DFT results

Crystal & Symmetry & Theory & Mean atomic volume [Å³ per atom] \\
\hline
Al3Ga5N8 & R3m & r2SCAN & 11.1 \\